Simulation summary

According to r²SCAN, Ta$_2$Pt$_3$S$_8$ in Pbam has a shear elastic modulus of 24.8 GPa, a modulus of elasticity of 59.8 GPa, a Poisson ratio (ν) of 0.21, a theoretical density of 7.44 g/cm^3, a hydrostatic bulk modulus of 29.1 GPa and a universal anisotropy index (5G_V/G$_R$ + K$_V$/K$_R$ − 6) of 2.3.
At the r²SCAN level, In$_3$Sn$_2$ in R$\bar{3}$m shows an electronic density of states at the Fermi level N(E$_F$) of 0.49 per eV per atom.
At the r²SCAN level, ordered W$_{0.5}$Mo$_{0.5}$Rh$_3$ in P$\bar{6}$m2 shows a single-crystal elastic constant C11 of 503 GPa, a single-crystal elastic constant C12 of 190 GPa, a single-crystal elastic constant C13 of 202 GPa, a single-crystal elastic constant C33 of 553 GPa and a single-crystal elastic constant C44 of 127 GPa.
At the r²SCAN level, MgPuO$_4$ in P2$_1$/c shows a Pu–O nearest-neighbor distance of 1.90 Å and a Mg–O nearest-neighbor distance of 2.00 Å.
According to r²SCAN, Sr$_3$Au$_2$In$_3$ in Cmcm has an electronic density of states at the Fermi level N(E$_F$) of 0.67 per eV per atom.
At the r²SCAN level, Sc$_2$Mg$_2$Hf in I4/mmm shows an interband ε$_2$ at 3 eV of 13 and an interband ε$_2$ at 5 eV of 4.1.
At the r²SCAN level, LaSi$_5$ in C2/m shows a principal component of the electric field gradient at the lanthanum site of -7.32 ×10²¹ V/m², a La quadrupolar asymmetry parameter η$_Q$ of 0.91, a size of the La NMR quadrupolar coupling C$_Q$ of 36.5 MHz and a highest ν$_{NQR}$(La) of 7.11 MHz.
According to r²SCAN, Ni14CuZn in Amm2 has a site-resolved magnetic moment (Zn) of -0.03 Bohr magnetons.
According to r2SCAN+U, MnTiO3 in R-3c has an E$_{hull}$ of 75 meV per atom and a theoretical density of 4.73 g/cm^3. Experiment gives MnTiO3 (ilmenite, R-3) a density of 4.596 g/cm³ (X-ray cell).
According to r2SCAN with spin–orbit coupling, FrPb2F5 in I4/mmm has a magnitude of the valence-band spin splitting of 0.00 meV, a spin-splitting parameter α of the valence band of 0.00 eV Å, a conduction-band spin splitting Δ$_c$ of 0.00 meV and a linear spin-splitting coefficient of the conduction band of 0.00 eV Å.
According to r2SCAN+rVV10, CsDyBeSe$_3$ in P2$_1$/m has a number of 5p electrons per cesium atom in filled states of 6.0, a barycentre of the filled part of the Cs 5p band referenced to the valence band edge E$_v$ of -8.07 eV, a number of 5d electrons per dysprosium atom in filled states of 1.8, a number of 4p electrons per selenium atom in filled states of 4.7 and a barycentre of the filled part of the Se 4p band referenced to the valence band edge E$_v$ of -1.83 eV.
According to r2SCAN+rVV10, Ba$_6$P$_3$Br$_2$Cl in P$\bar{3}$m1 has a heat of formation of -1.90 eV per atom.
According to r2SCAN+rVV10, Cs$_2$Mg$_2$Te$_2$Se in C2/m has a number of 4p electrons per selenium atom in filled states of 5.5 and a barycentre of the filled part of the Se 4p band referenced to the valence band edge E$_v$ of -0.93 eV.
According to r²SCAN, Sc$_3$Zn$_4$Ge$_2$ in P$\bar{6}$2m has a cell volume per atom of 16.9 A^3/atom.
At the r²SCAN level, Sr2Au2Al in C2/c shows an Au–Al nearest-neighbor distance of 2.65 Å and a Sr–Au nearest-neighbor distance of 3.25 Å.
According to r²SCAN, Mg2In3 in R-3m has a Mg–In nearest-neighbor distance of 3.04 Å.